First-principles data

Crystal  Space group  System  Theory  Result
SnSi3  P-4m2, #115  antimony replacing tin, substitution level 1/8  DFT-r2SCAN  substitution energy 0.66 eV
HfTiN2Cl2  Pmm2  sheet, 1 layer  PBE+D3(BJ)  mean distance to the closest neighbouring atom 2.205 Å; thickness between the outermost atoms 5.419 Å; unit-cell edge length a 3.367 Å; lattice constant b 4.027 Å
SiC  P63/mmc  (10-10) surface, 4.9 Å film  DFT-PBEsol  mean distance to the closest neighbouring atom 1.972 Å; separation of the film's two opposite outermost atomic planes 3.877 Å; smallest interatomic separation 1.959 Å
indium(III) arsenide  -  (110) film, ca. 9 Å thick, outermost arsenic exchanged for phosphorus  HSE06@PBE  computed E_gap 1.31 eV